First-principles data

We ran rev-vdW-DF2 on AlH3(N(CH3)3) adsorbed on Al-terminated Al3Ta(110) precovered with 7.2 Cl per nm² (1.4 nm² cell) (remark: the surface itself rearranges; an adsorbed state may be short-lived; the layer has a lower arrangement that the search missed; may include a further rebuilding of the surface) and found that its q_Bader(ads) is 0.05 e, its change in work function due to adsorption is -1.18 eV and its highest harmonic vibrational frequency of the adsorbate is 3078 cm^-1.

When the second transition state in the aqueous cleavage of the Si-N bond of SiF2-NH in the ring SiF2NH(SiH2NH)3 (a cluster model of silicon nitride) by water (3 further explicit waters, in pure water, associative path; at this point: H transfer) is calculated with B3LYP-D4/C-PCM, the d(Si–N) for the bond to the leaving group is 1.729 Å and the magnitude of the imaginary vibrational frequency is 442 cm^-1.

We ran r2SCAN on r2SCAN+rVV10 geometries on a C atom (in a molecule with no bond to the surface; bonded to H, C and S; one of 2 alike) of intact adsorbed thiophene on am-HfO2 with a surface OH concentration of 6.7 per nm² (coverage 0.84 per nm²) (remark: one small patch, and a learned potential made the glass) and found that its C Bader charge (ground state) is -0.35 e, its final-state Bader charge of C, including the core-hole charge is -1.28 e, its screening electrons gained by the adsorbate with the core hole (Bader count, which overstates charge transfer) is 0.11 and its max–min spread in initial-state C 1s chemical shifts among like atoms is 0.11 eV.

When the aqueous oxidation of the Si-H bond of SiH(CH3)2-H (a cluster model of hydrogen-rich SiC or SiCO) by peracetic acid (3 further explicit waters, etchant at 1 mol/L, one-step oxidation) is calculated with B3LYP-D4/C-PCM (remark: this method missed its lab check; B3LYP-D4 and ωB97M-V disagree, so the saddle may be misplaced), the rise in G at 25 °C evaluated between the same two points as the ωB97M-V barrier is 96.6 kJ/mol.

We ran r2SCAN on r2SCAN+rVV10 geometries on a C atom (bonded to H and 2 C) of intact adsorbed pyrrole on bare (100)-oriented germanium surface with asymmetric dimers in a primitive (2×2) pattern (coverage 0.78 per nm²) and found that its C Bader charge (ground state) is 0.13 e.

We ran DFT (r2SCAN) on a Zn atom (bonded to 4 O; to 5 O without the defect; 2.69 Å from the defect) at interstitial H (charge -1; as a hydroxyl; nearest metals Ga at 2.5 Å, Zn at 2.7 Å, Ga at 2.8 Å, Zn at 2.9 Å and In at 2.9 Å) in a-InGaZnO (In:Ga:Zn = 1:3:6) (remark: not checked against measurements; a learned potential made the glass; metals trap two of the electrons, and in HSE06 such forms are almost never as stable as charge +1; includes a lasting rearrangement of the glass; without the cell's charged background, about 0.2 eV higher per unit of positive charge; with the core hole its sign may differ) and found that its initial-state Zn 1s core-level shift (CLS) from the mean Zn binding energy in the defect-free film is 0.29 eV and its initial-state ΔBE(Zn 1s) vs. the same atom without the defect is 0.62 eV.

When an O atom (bonded to 1 In, 1 Ga and 1 Zn; 3.08 Å from the defect) at interstitial H (charge -1; as a hydroxyl; nearest metals Zn at 2.4 Å, Zn at 2.4 Å, Zn at 2.5 Å, Zn at 2.8 Å and In at 2.9 Å) in a-InGaZnO (In:Ga:Zn = 1:1:2) is calculated with DFT (r2SCAN) (remark: not checked against measurements; a learned potential made the glass; it may ionize in a larger cell; metals trap two of the electrons, and in HSE06 such forms are almost never as stable as charge +1; includes a lasting rearrangement of the glass; without the cell's charged background, about 0.2 eV higher per unit of positive charge; with the core hole its sign may differ), the initial-state O 1s core-level shift (CLS) from the mean O binding energy in the defect-free film is -0.08 eV and the initial-state ΔBE(O 1s) vs. the same atom without the defect is -0.16 eV.

When the second intermediate in the aqueous oxidation of the Ga-P bond of Ga(OH)2(H2O)-PH2 (a cluster model of GaP) by H2O2 (4 further explicit waters, etchant at 1 mol/L, multistep oxidation; at this point: with the bond whole and a new group other than water on the metal) is calculated with B3LYP-D4/C-PCM, the d(Ga–P) for the bond to the leaving group is 2.638 Å.

When SiH3N(CH3)2 adsorbed on Ni-terminated δ-Ni2Si(100) (axes b < a < c) precovered with 22.9 Ni per nm² (1.05 nm² cell) is calculated with r2SCAN+rVV10//rev-vdW-DF2 (remark: the same calculation in rev-vdW-DF2 missed its lab check on clean surfaces; may include the slab's own magnetism; a pose with a barely broken bond is lower; an adsorbed state may be short-lived; it may split as it lands), the adsorption energy ΔE_ads (exothermic negative) is -2.18 eV.

When a C atom (in C12H33N4Zr; bonded to 3 H and C; C-C 1.53 Å; one of 3 alike) of reacted Zr(NEtMe)4 (turned into C12H33N4Zr (with H from the slab, on O)) on β-Si3N4(0001) (6.0 OH/nm², 6.0 NH/nm²) (coverage 0.67 per nm²) is calculated with PBEsol ΔSCF on r2SCAN+rVV10 geometries (remark: not checked against measurements; the surface is metastable, as it has a lower form; other products may be lower), the C 1s BE shift relative to C bonded to 3 H and C in isolated gas-phase TEMAZ is -0.06 eV.

We ran DFT (r2SCAN) on an In atom (neighbours O at 2.09, 2.11, 2.15, 2.23 and 2.25 Å; nearest metal Zn at 3.19 Å; 4.91 Å from the defect) at an O vacancy holding one H (charge 0; as H on metal; the missing O was bonded to 1 In and 2 Ga; nearest metals Ga at 1.7 Å, Ga at 1.9 Å, In at 2.4 Å, Ga at 3.4 Å and Zn at 3.5 Å) in amorphous In-Ga-Zn oxide (In:Ga:Zn = 1:4:1) (remark: not checked against measurements; a learned potential made the glass; it may ionize in a larger cell; this method's Ga and In couplings were 30 to 70% too small in two measured radicals; the isotropic part lacks core polarization; this form is never the stable one in HSE06) and found that its isotropic part of the ¹¹⁵In hyperfine tensor is 253 MHz, its smallest-magnitude eigenvalue of the In-115 hyperfine matrix is 250 MHz, its A_mid(¹¹⁵In) (hyperfine principal value of intermediate magnitude) is 251 MHz and its strongest principal hyperfine coupling to the indium-115 nucleus is 258 MHz.

When a Mn_Ga center in indium gallium zinc oxide in P2/m (Ga and Zn ordered in rows, charge -1, spin 5/2, about Cs symmetry, nucleus: Ga with 5 O at 1.84 to 2.22 Å, 3.33 Å from the atom with the most spin, mean of 2 alike) is calculated with DD-PBE0 on HSE06 geometries (remark: the sign means little, as η is near 1), the ⁶⁹Ga quadrupolar coupling constant C_Q is 17.5 MHz.

We ran RPBE on r2SCAN geometries on a Cu_N center in tantalum mononitride in P-62m (rich limits set by the pure elements or spontaneous vacancies, ignoring other compounds) (remark: not checked against measurements; may not be converged with the cell's size) and found that its defect formation energy of dissolved Cu, Ta-rich chemical potentials, bulk Cu reference is 4.59 eV and its defect formation energy of dissolved Cu, N-rich chemical potentials, bulk Cu reference is 6.56 eV.

We ran r2SCAN+rVV10 on the band of the Si-O stretch of O bonded to Hf and Si (mixed with the Hf-O stretch of O bonded to Hf and Si; one mode per cell) at the reacting site after the step O-HfCl3* + H2Se → O-HfCl2(SeH)* + HCl (earlier: HfCl4 binds at O-H and loses Cl as HCl) on α-cristobalite SiO2(101) surface with 4.9 single silanol groups per nm² (1.6 nm² cell) (remark: not checked against measurements; the product may have lower forms) and found that its integrated IR absorption intensity per cell, polarised along the surface normal is 320 km/mol.

We ran LAK on r2SCAN geometries on an In atom (neighbours O at 2.13, 2.17, 2.17, 2.18 and 2.26 Å; H at 2.13 Å; nearest metal In at 2.92 Å; 2.03 Å from the defect) at an O vacancy holding one H (charge 0; as H on metal; the missing O was bonded to 3 In; nearest metals In at 2.0 Å, In at 2.0 Å, In at 2.3 Å, Zn at 2.8 Å and Zn at 3.0 Å) in amorphous In-Ga-Zn oxide (In:Ga:Zn = 4:2:3) (remark: not checked against measurements; a learned potential made the glass; it may ionize in a larger cell; the isotropic part lacks core polarization; this form is never the stable one in HSE06) and found that its isotropic part of the ¹¹⁵In hyperfine tensor is 97.0 MHz, its smallest-magnitude eigenvalue of the In-115 hyperfine matrix is 83.0 MHz, its A_mid(¹¹⁵In) (hyperfine principal value of intermediate magnitude) is 87.0 MHz and its strongest principal hyperfine coupling to the indium-115 nucleus is 120 MHz.

We ran RPBE on rescaled rev-vdW-DF2 geometries on interstitial N in the Pt(111) subsurface (the most weakly bound atom of an adsorbed layer of 10.6 N atoms/nm² (5 per cell), with the others left on the surface, most stable site up to 2.15 Å deep) (remark: the same calculation in rev-vdW-DF2 missed its lab check on pure metals; reference state: metastable, as a structure with two adatoms bonded lies lower) and found that its energy relative to adsorbed N is 0.19 eV.

When a Zn atom (bonded to 6 O; 3.82 Å from the defect) at an O vacancy holding one H (charge +1; as H on metal; the missing O was bonded to 2 Ga and 2 Zn; nearest metals Ga at 1.8 Å, Ga at 2.1 Å, Zn at 2.4 Å, Zn at 2.4 Å and Zn at 3.5 Å) in amorphous Ga-Zn-O with Ga:Zn = 1:1 is calculated with LAK on r2SCAN geometries (remark: such values missed their lab check; a learned potential made the glass), the nuclear quadrupole coupling constant C_Q of ⁶⁷Zn is 15.4 MHz.

We ran HSE06-D3(BJ)//r2SCAN+rVV10 on the etch step *Al + *OH + HF(g) → *Al-F + H2O(g) (HF turning OH into H2O) on hydroxylated α-Al2O3(1-102), with 4.1 terminal OH and 4.1 bridging OH per nm² (1.22 nm² cell) (remark: not checked against measurements; a better way to the gas may need less) and found that its energy required to desorb the volatile reaction product is 1.73 eV.

We ran r2SCAN-D4//ωB97X-D3(BJ) on the gas-phase insertion Ni(tmeda)Cl2 + SiF2 → Ni(SiClF2)(tmeda)Cl (tmeda: tetramethylethylenediamine) (remark: the same calculation in ωB97M-V missed its lab check on transition metals' reaction enthalpies) and found that its heat of reaction ΔH at 298 K is -178.4 kJ/mol.

We ran PBE0-D3(BJ)/SMD//B3LYP-D4 on HCl + Al(OH)2(NHAlF2(H2O))(H2O) → Al(OH)2(NH2)(H2O) + AlF2Cl(H2O) in aqueous solution (undissociated molecules at 1 mol/L in pure water, no explicit solvent) (remark: checked against only a few measurements) and found that its Gibbs free energy of reaction at 25 °C is -57.0 kJ/mol.

When zinc(II) oxide in P63mc (wurtzite structure, in biaxial tension in (11-20), equal strains in the plane, free along its normal) is calculated with DFT (r2SCAN), the relative volume change at 12% biaxial strain is 15.0 %, the relative volume change at 13% biaxial strain is 16.8 %, the relative volume change at 13.5% biaxial strain is 17.6 %, the relative volume change at 14% biaxial strain is 18.8 %, the relative volume change at 14.2% biaxial strain is 19.5 % and the relative volume change at 14.5% biaxial strain is 20.1 %.

We ran harmonic transition-state theory on RPBE//rev-vdW-DF2 on Rh(CH2CHCH2)(CO)2(a) → Rh(CO)2(a) + CH2CHCH2(a) on Rh(211) precovered with 7.5 × 10¹⁴ CO/cm² (1.07 nm² cell) (remark: the layer rearranges into a higher form than its reference, and a lower one may exist; may be too fast, as any rise to the separated fragments isn't counted; the reactant is unbound in this method, so this means little) and found that its log10(k_1/s⁻¹), forward step, T = 200 °C is 5.6, its log10(k_1/s⁻¹), forward step, T = 300 °C is 6.9 and its log10(k_1/s⁻¹), forward step, T = 400 °C is 7.8.

We ran CCSD(T)//ωB97X-D3(BJ) on gaseous Ga(NHMe)3 (name: tris(methylamido)gallium) (remark: not checked against measurements) and found that its adiabatic ionization potential is 7.97 eV.

When Fe_Ga–C_O in beta-gallia (charge +3, spin 2, on the Ga site with 6 O at a mean 2.00 Å and the O site with 3 Ga at a mean 1.87 Å, about Cs symmetry, nucleus: Fe with 3 O at 1.97 to 2.15 Å and 1 C at 2.49 Å, part of the defect and with the most spin) is calculated with hybrid DFT (HSE06) (remark: transition-metal guests' couplings missed their lab check; the orbital term is left out, and may be large), the isotropic component of the ⁵⁷Fe A tensor is -9.12 MHz and the anisotropic ⁵⁷Fe hyperfine coupling constant b (A∥ = a + 2b) is 6.09 MHz.

When v_O–Ti_Hf in hafnon (hafnium orthosilicate) (charge -1, spin 1/2, about Cs symmetry, nucleus: O with 1 Si at 1.61 Å, 1 Ti at 2.11 Å and 1 Hf at 2.20 Å, 2.11 Å from the atom with the most spin) is calculated with hybrid DFT (HSE06), the smallest-magnitude principal value of the ¹⁷O hyperfine tensor is 1.63 MHz, the intermediate-magnitude principal value of the ¹⁷O hyperfine tensor is 6.38 MHz, the ¹⁷O A-tensor eigenvalue of largest magnitude is 7.23 MHz and the core correction A_1c to the ¹⁷O Fermi-contact hyperfine coupling is 0.61 MHz.

We ran ωB97M-V/SMD//B3LYP-D4 on H3O⁺-assisted Si–N scission of Si(OSiH3)3-NHSiH3 (SiON cluster model) by H3PO4 in water (3 further explicit waters, etchant at 1 mol/L, its parts already together, associative path) (remark: this method missed its lab check; the change with temperature is unreliable; ωB97M-V's Si-N barriers are far below those from measured etch rates) and found that its overall free-energy barrier ΔG‡ (80 °C, largest climb from the reactants or any earlier minimum) is 49.8 kJ/mol, its log10 of the per-bond transition state theory rate in s⁻¹ at 80 °C with 1 M preformed etchant complex is 5.5, its overall free-energy barrier ΔG‡ (160 °C, largest climb from the reactants or any earlier minimum) is 67.2 kJ/mol and its log10 of the per-bond transition state theory rate in s⁻¹ at 160 °C with 1 M preformed etchant complex is 4.8.

We ran r2SCAN+rVV10 on a parallel bilayer of CdI2-type ZnCl2 sliding from AbC AbC to AbC BcA stacking (sites lettered from the bottom, anions in capitals) (remark: not checked against measurements; rough, as the fitted sliding curve is poor) and found that its energy barrier for sliding out of AbC BcA stacking is 10.07 meV per unit cell, its sliding barrier per area (out of AbC BcA stacking) is 0.935 meV/Å² and its sliding energy barrier from AbC AbC stacking is 9.64 meV per unit cell.

We ran PBE0-D3(BJ)/SMD//B3LYP-D4 with no outer waters on the aqueous conversion of [Ge(C2H3NO2)(OH)3]⁻ (trigonal bipyramidal, singlet, ligand bound by 1 O on N and 1 carbonyl O) to [Ge(C2H4NO2)(OH)4]⁻ (trigonal bipyramidal, singlet, ligand bound by 1 O on N, protonated at amide N) (balanced by liquid water; ligand, in any protonation state: acetohydroxamate) (remark: not checked against measurements) and found that its Gibbs energy change under standard-state conditions at 25 °C is 14.0 kJ/mol.

When an O vacancy with 2 N in place of 2 O beside it near the interface of amorphous Al2O3 on β-Ga2O3(-201) (1.1 Å into the amorphous Al2O3 from interface 1) is calculated with TASK (remark: one site in one model; one charge is only metastable; the glass itself may hold the carrier; involves a charge at which two N have bonded as N2 or its anion; the defect moves or rebonds away from this site; includes a wider rearrangement of the stack; the same calculation in HSE06 missed its lab check), the (+4/+3) charge transition level above the VBM of β-Ga2O3 is 0.00 eV and the (+4/+2) charge transition level above the VBM of β-Ga2O3 is -0.32 eV.

We ran r2SCAN+rVV10//rev-vdW-DF2 on the loss of one H atom from adsorbed CH3C to the Ir(100) surface, leaving CH2C* and H* (remark: the same calculation in rev-vdW-DF2 missed its lab check) and found that its forward barrier E_a,fwd, referenced to the adsorbed reactant is 0.78 eV.

We ran DFT (r2SCAN) on O_N–Mn_Ga in wurtzite gallium(III) nitride (in its lowest form at each charge) (remark: not checked against measurements) and found that its relaxation volume in charge state +1 with the Fermi level at the valence band maximum is 2.0 Å^3, its defect relaxation volume in charge state +1 at E_F = E_CBM is 7.7 Å^3, its slope of defect formation energy vs. (001) biaxial tensile strain, charge state +1, Fermi level at VBM is -131 meV/%, its lowest slope of formation energy vs. tensile strain among defect orientations, uniaxial stress along [100], charge +1, Fermi level at the valence band maximum is -57 meV/% and its max ∂E_form/∂ε for [100] uniaxial stress, tension positive, maximum taken over orientations, charge state q = +1, ε_F = VBM is -38 meV/%.

We ran hybrid DFT (HSE06) on near-interfacial V_O defect containing 2 added F atoms, a-HfO2 on a-Al2O3 (0.1 Å into the amorphous Al2O3 from interface 1) (remark: one site in one model; includes a wider rearrangement of the stack; involves a charge at which the stack's own anions bond to each other; its depth differs with its charge; this method missed its lab check) and found that its (+2/0) charge transition level above the VBM of amorphous HfO2 is 1.35 eV.